{"compound": "ZrFe4Al8", "space_group": "I4/mmm", "system": "face: (0 0 1)", "method": "r²SCAN, with faces that a learned potential relaxed and DFT didn't", "formation energy of a 5 nm particle, from slabs that a learned potential relaxed and DFT didn't [eV per atom]": -0.152}
{"compound": "Bi7InS12", "space_group": "Pm", "system": "face: (0 0 1)", "method": "r²SCAN+rVV10, with faces that a learned potential relaxed and DFT didn't", "formation energy of a 5 nm particle, from slabs that a learned potential relaxed and DFT didn't [eV per atom]": -0.381}
{"compound": "CaMnC", "space_group": "P4/mmm", "method": "r²SCAN, with faces that a learned potential relaxed and DFT didn't", "formation energy of a 5 nm particle, from slabs that a learned potential relaxed and DFT didn't [eV per atom]": 0.224}
{"compound": "zinc-blende HgSe", "space_group": "F-43m", "method": "r²SCAN+rVV10, with faces that a learned potential relaxed and DFT didn't", "formation energy of a 5 nm particle, from slabs that a learned potential relaxed and DFT didn't [eV per atom]": -0.160}
{"compound": "ZnFe2O4", "space_group": "Fd-3m", "method": "PBEsol, with faces that a learned potential relaxed and DFT didn't", "formation energy of a 5 nm particle, from slabs that a learned potential relaxed and DFT didn't [eV per atom]": -1.227}
{"compound": "La5Ge3", "space_group": "P6_3/mcm", "system": "face: (0 0 1)", "method": "r²SCAN, with faces that a learned potential relaxed and DFT didn't", "formation energy of a 5 nm particle, from slabs that a learned potential relaxed and DFT didn't [eV per atom]": -0.562}
{"compound": "RuNaO3", "space_group": "R-3", "method": "r²SCAN, with faces that a learned potential relaxed and DFT didn't", "formation energy of a 5 nm particle, from slabs that a learned potential relaxed and DFT didn't [eV per atom]": -1.351}
{"compound": "Na2Ni2N", "space_group": "P4/mmm", "system": "face: (0 0 1)", "method": "r²SCAN, with faces that a learned potential relaxed and DFT didn't", "formation energy of a 5 nm particle, from slabs that a learned potential relaxed and DFT didn't [eV per atom]": 0.100}
{"compound": "Dy5Si3O12N", "space_group": "P6_3/m", "method": "PBEsol, with faces that a learned potential relaxed and DFT didn't", "formation energy of a 5 nm particle, from slabs that a learned potential relaxed and DFT didn't [eV per atom]": -3.071}
{"compound": "Ga13Cs3As10", "space_group": "Pm-3", "method": "r²SCAN+rVV10, with faces that a learned potential relaxed and DFT didn't", "formation energy of a 5 nm particle, from slabs that a learned potential relaxed and DFT didn't [eV per atom]": -0.287}
{"compound": "NbLa6O12", "space_group": "R-3", "method": "r²SCAN, with faces that a learned potential relaxed and DFT didn't", "formation energy of a 5 nm particle, from slabs that a learned potential relaxed and DFT didn't [eV per atom]": -3.379}
{"compound": "IrLaK3O6", "space_group": "R-3c", "method": "PBEsol, with faces that a learned potential relaxed and DFT didn't", "formation energy of a 5 nm particle, from slabs that a learned potential relaxed and DFT didn't [eV per atom]": -1.658}
{"compound": "Fe4CoTe4", "space_group": "I4", "method": "r²SCAN, with faces that a learned potential relaxed and DFT didn't", "formation energy of a 5 nm particle, from slabs that a learned potential relaxed and DFT didn't [eV per atom]": 0.011}
{"compound": "NaBaBi", "space_group": "P-62m", "system": "face: (0 0 1)", "method": "r²SCAN, with faces that a learned potential relaxed and DFT didn't", "formation energy of a 5 nm particle, from slabs that a learned potential relaxed and DFT didn't [eV per atom]": -0.809}
{"compound": "CaSi2", "space_group": "P6_3/mmc", "system": "face: (0 0 1)", "method": "r²SCAN, with faces that a learned potential relaxed and DFT didn't", "formation energy of a 5 nm particle, from slabs that a learned potential relaxed and DFT didn't [eV per atom]": -0.247}
{"compound": "Fe3InTe3", "space_group": "P21/m", "method": "r²SCAN, with faces that a learned potential relaxed and DFT didn't", "formation energy of a 5 nm particle, from slabs that a learned potential relaxed and DFT didn't [eV per atom]": -0.007}